Calculated properties

[ωB97M-V/C-PCM//B3LYP-D4] aqueous reaction Si(NHSiH3)2(OH)-NHSiH3 + HF + H3PO4 (Si–N cleavage, silicon nitride cluster model), 3 extra explicit H2O, [preassociated etchant] = 1 M, associative mechanism (remark: this method missed its lab check): Gibbs energy ΔG of the 2nd intermediate (addition complex) relative to the infinitely separated reactants at 25 °C = 11.9 kJ mol⁻¹